First-principles data

Compound, Space group, expt., Theory, Theoretical band gap [eV]
Bi2I4O13, No. 19, -, DD-r2SCANH with spin-orbit coupling, 4.70
diamond cubic Si, Fd-3m, band gap 1.11 eV (300 K), GW (G₀W₀@r2SCAN), 1.33